First-principles data

Calculations on the protolysis reaction ZrCl4(g) + CH3CH(CH3)OH(g) → Zr(CH3CH(CH3)O)Cl3(g) + HCl(g) with transition-state theory with Eckart tunneling on PBE0-D3(BJ)//ωB97X-D3(BJ) (remark: the same calculation in ωB97M-V missed its lab check on rates) yield a log10 of the rate constant in cm³ molecule⁻¹ s⁻¹ (100 °C, high-pressure limit) of -13.7, a log10 of the rate constant in cm³ molecule⁻¹ s⁻¹ (200 °C, high-pressure limit) of -13.9, a log10 of the rate constant in cm³ molecule⁻¹ s⁻¹ (300 °C, high-pressure limit) of -14.0 and a log10 of the rate constant in cm³ molecule⁻¹ s⁻¹ (400 °C, high-pressure limit) of -14.1.
Calculations on a Cl atom (in BClHO; bonded to B; accepting an H bond from O) of the adsorbed product of the step O-BCl2* + H2O → O-BCl(OH)* + HCl (earlier: BCl3 binds at O-H and loses Cl as HCl) on non-crystalline InGaZnO4 carrying 6.9 OH per nm² of surface (coverage 0.86 per nm²) with PBEsol ΔSCF on r2SCAN+rVV10 geometries (remark: its lab check passed, but had no case like this; one small patch, and a learned potential made the glass; the surface is metastable, as it has a lower form; the product may have lower forms) yield a core-level Cl 2p3/2 binding energy (from the vacuum level of the adsorbate-free surface, calibrated to one measured line) of 204.26 eV.
With r2SCAN meta-GGA, we obtain for a Ga atom (bonded to 4 O; 2.70 Å from the defect) at an O vacancy holding one H (charge -1; as H on metal; the missing O was bonded to 2 Ga and 1 Zn; nearest metals Ga at 1.3 Å, Ga at 1.7 Å, Zn at 2.1 Å, Ga at 3.0 Å and Ga at 3.5 Å) in amorphous In-Ga-Zn oxide (In:Ga:Zn = 1:4:1) (remark: such values missed their lab check; a learned potential made the glass; metals trap two of the electrons, and in HSE06 such forms are almost never as stable as charge +1; the sign means little, as η is near 1) a quadrupole coupling C_Q of ⁷¹Ga of 16.0 MHz and a field-gradient asymmetry η of 0.98.
Calculations on Ta substituting for Ti at the coincidence interface of C54 TiSi2(001) with Si-terminated 3C-SiC(111) (one solute atom per 0.59 nm², matched at 3:7 surface cells, rotated by 10.7°, SiC strained by 1.6% and 1%, with a the shortest axis and c the longest) with RPBE (remark: the same calculation in r2SCAN missed its lab check; an idealized interface, with no sites tried inside the SiC) yield a Rice-Wang change in the work of separation per solute atom (negative if embrittling) (solute on the TiSi2 fracture surface) of 0.00 eV.
With r2SCAN meta-GGA, we obtain for Si3Ge (P-4m2) with Tl on 2.08% of the Si sites (7.5×10²⁰ cm⁻³) (ordered alloy, periodic array of neutral dopants, site beside 2 Si and 2 Ge, at the undoped r2SCAN lattice, a competing form, moved to the site beside 4 Si, site symmetry -42m) (remark: not checked against measurements) an energy relative to the preferred form with site symmetry mm2 of 0.17 eV, a mean nearest-neighbor distance of Tl of 2.537 Å and a displacement of Tl from the lattice site of 0.00 Å.
With rev-vdW-DF2, we obtain for the reaction CH3CHCH2* → CH2CHCH2* + H* on Si-terminated IrSi(011) (axes b < a < c) precovered with 15.3 Si per nm² (1.57 nm² cell) (remark: this method missed its lab check on clean surfaces' barriers; the surface itself rearranges; the barrier may be too high, as the path starts above the reactants' lowest state; the layer is metastable) an activation barrier from the adsorbed reactant of 1.63 eV.
Calculations on a surface Al atom (bonded to 3 O, and to Cl of the adsorbate; 0.7 Å above the adsorbate-free surface's top heavy atom) beside intact adsorbed WOCl4 on clean α-Al2O3(0001) slab (coverage 0.73 per nm²) with HSE06 ΔSCF on r2SCAN+rVV10 geometries (remark: its lab check passed, but had no case like this; partly dissociated, with a bond stretched by over 18%; at best metastable, as a reacted form is lower; a bond of the surface opens) yield a core-level Al 2p3/2 binding-energy shift (relative to the substrate's own line) of 0.72 eV.
With r2SCAN meta-GGA, we obtain for an O atom (bonded to 3 Ga; 3.52 Å from the defect) at an O vacancy (charge +2; the missing O was bonded to 2 Ga; nearest metals Ga at 2.7 Å, Ga at 2.7 Å, Ga at 2.9 Å, Ga at 2.9 Å and Ga at 3.4 Å) in In-Ga-O in the amorphous phase (In:Ga at. ratio 1:5) (remark: such values missed their lab check; a learned potential made the glass; includes a lasting rearrangement of the glass) a quadrupole coupling C_Q of ¹⁷O of 4.97 MHz and a field-gradient asymmetry η of 0.08.
Calculations on the aqueous cleavage of the Si-Ge bond of SiH(GeH3)(OH)-GeH3 (a cluster model of SiGe) by water (helped by NH3) (3 further explicit waters, etchant at 1 mol/L, associative path) with r2SCAN-D4/SMD//B3LYP-D4 (remark: this method missed its lab check; the change with temperature is unreliable; ωB97M-V's barriers for Ge and SiGe are far above those from measured etch rates) yield a log10 of the Eyring rate per bond in s⁻¹ (80 °C, 1 mol/L of etchant) of 5.5.
With r2SCAN+rVV10//rev-vdW-DF2, we obtain for CH3OH* dissociation to CH3* + OH* on Ru(0001) with 0.6 p-cymene/nm² preadsorbed (1.59 nm² cell, cymene: p-cymene) (remark: not checked against measurements) a reaction energy (each species adsorbed separately) of -0.99 eV.
Calculations on O substituting for N paired with O substituting for N in h-BN (at the measured lattice, charge +1, spin 1/2, about Cs symmetry, nucleus: N with 3 B at 1.44 to 1.46 Å, 1.46 Å from the atom with the most spin) with HSE06 hybrid DFT yield an isotropic ¹⁴N hyperfine coupling a of 9.73 MHz, an axial ¹⁴N hyperfine coupling b (A∥ = a + 2b) of 1.93 MHz, a quadrupole coupling eQVzz/h of ¹⁴N of -0.80 MHz, a field-gradient asymmetry η of 0.68, a net spin on the atom (in its Voronoi cell) of 0.035 electrons and a net s spin on the atom (in its PAW sphere) of 0.003 electrons.
Calculations on a Zn atom (bonded to 4 O at 1.94 to 2.04 Å) in Ga-Zn-O in the amorphous phase (Ga:Zn at. ratio 1:5) (defect-free, quenched sample 5) with r2SCAN with semicore states (remark: such values missed their lab check; a learned potential made the glass) yield a quadrupole coupling C_Q of ⁶⁷Zn of 20.7 MHz.
With rev-vdW-DF2, we obtain for the reaction Ti(N(CH3)2)2Cl2* → Ti(N(CH3)2)Cl2* + N(CH3)2* on Al-terminated γ-TiAl(110) precovered with 3.7 N(CH3)2 per nm² (1.37 nm² cell) (remark: the layer rearranges into a higher form than its reference, and a lower one may exist) a Ti-N distance in the transition state (breaking bond) of 2.89 Å, a magnitude of the transition state's imaginary frequency (rigid slab) of 52 cm-1, a net Bader charge on the adsorbate in the transition state of -1.93 e and a zero-point correction to the forward barrier of 0.11 eV.
Calculations on perovskite-phase BaTiO3 with 1 scandium and 1 niobium co-substituted for titanium in every 8 formula units (lowest arrangement found, stress-free, space group Cm, pseudocubic axes a ≤ b ≤ c, single domain at 0 K and fixed strain) with r2SCAN+rVV10 with PBEsol's Born charges and ε∞ (remark: this method missed its lab check; the cell is polar, so this may be a frozen ferroelectric's response) yield a lowest principal static permittivity of 28.8, a middle principal static permittivity of 66.8 and a highest principal static permittivity of 82.6.
With r2SCAN meta-GGA, we obtain for ruthenium grain-boundary diffusion along the CSL Σ5 (310)[001] symmetric tilt boundary in face-centred cubic rhodium (remark: this method missed its lab check; may depend on the cell's width; not relaxed in its magnetic state) an activation energy in the easiest direction minus the bulk's of -2.42 eV and an activation energy in the easiest direction minus the bulk's, plus the segregation energy of -2.51 eV.
Calculations on Mn occupying the Co site at the Σ9 (221)[1-10] symmetric tilt grain boundary of fluorite-type CoSi2 (one solute atom per 1.27 nm²) with r2SCAN meta-GGA (remark: not checked against measurements; a lower, rearranged form isn't counted; the fracture surfaces are metastable) yield a Rice-Wang change in the work of separation per solute atom (negative if embrittling) (solute left where the cleavage finds it) of 0.12 eV, a change in the work of separation per area (solute left where the cleavage finds it) of 0.02 J/m² and a free-surface segregation energy from a substitutional site in bulk CoSi2 (negative if bound) (solute left where the cleavage finds it) of -0.47 eV.
Calculations on Si3H8* → SiH3SiH2SiH2* + H* on the Si-terminated tetragonal MoSi2(112) surface with 2.4 (CH3)3CN/nm² preadsorbed (1.65 nm² cell) with r2SCAN+rVV10//rev-vdW-DF2 (remark: not checked against measurements) yield a reaction energy (each species adsorbed separately) of -0.98 eV.
Calculations on the reaction AlH3(N(CH3)3)* → AlH3* + N(CH3)3* on Al-terminated RuAl(100) precovered with 2.5 Me-amd per nm² (1.61 nm² cell, Me-amd: N,N'-dimethylacetamidinate) with optB88-vdW//rev-vdW-DF2 (remark: the same calculation in rev-vdW-DF2 missed its lab check on clean surfaces' barriers; any barrier to entering the layer is left out; only an estimate, as no saddle converged) yield an energy of the transition state relative to the gas-phase reactant of -1.24 eV.
With r2SCAN+rVV10, we obtain for AlN(10-10), with one OH on each top Al and one H on each top N, after replacing 1.1 OH per nm² by Br (0.93 nm² cell) (remark: the starting surface has a lower form) a mean Bader charge (added Br bonded to 1 Al) of -0.80 e and a mean Br-Al bond length (added Br bonded to 1 Al) of 2.325 Å.
Calculations on Ge on Zr's site next to a vacancy of O in monoclinic ZrO2 (space group P21/c) (charge -1, spin 1/2, on the O site with 3 Zr at a mean 2.09 Å, about C1 symmetry, nucleus: O with 3 Zr at 2.07 to 2.16 Å, 2.93 Å from the atom with the most spin) with HSE06 hybrid DFT yield a net p spin on the atom (in its PAW sphere) of 0.009 electrons.
With r2SCAN+rVV10//rev-vdW-DF2, we obtain for the reaction HCl* → Cl* + H* on Si-terminated TaSi2(10-12) precovered with 9.2 Cl per nm² (1.53 nm² cell) (remark: the same calculation in rev-vdW-DF2 missed its lab check on clean surfaces' barriers; the surface itself rearranges; the layer has a lower arrangement that the search missed; the layer rearranges into a higher form than its reference, and a lower one may exist; may include a further rebuilding of the surface; the layer is metastable) an activation barrier from the adsorbed reactant of 1.24 eV.
With BEEF-vdW on rescaled rev-vdW-DF2 geometries, we obtain for Ni in place of one Ti atom in the top plane of the Si/Ti-terminated C54-TiSi2(131) surface (axes a < b < c) (remark: the same calculation in rev-vdW-DF2 missed its lab check on pure metals) a substitution energy (Ni taken from ferromagnetic solid Ni, Ti returned to solid Ti) of -0.03 eV and a segregation energy (from the like site 4.6 Å deep, negative if this site is favored) of -1.71 eV.
With DD-PBE0 on HSE06 geometries, we obtain for Zr on Hf's site next to interstitial Cu in monoclinic HfO2 (space group P21/c) (charge +2, spin 1/2, about C1 symmetry, nucleus: Cu with 4 O at 1.90 to 1.91 Å and 2 Hf at 2.55 Å, part of the defect and with the most spin) (remark: transition-metal guests' couplings missed their lab check; much of the isotropic part may be the PAW potential's error; the orbital term is left out, and may be large) an isotropic ⁶³Cu hyperfine coupling a of -363 MHz.
With r2SCAN+rVV10, we obtain for the reaction GaCl3(CH3CN)2* + 3 H* (on O) → Ga vacancy holding 3 H + GaCl3(CH3CN)2(g) at a top Ga atom (originally bonded to 3 O) on clean (010)-oriented β-Ga2O3 slab (1.37 nm² cell) (remark: not checked against measurements; a state may be metastable; the surface is metastable, as it has a lower form) a desorption energy of the etch product of 3.52 eV.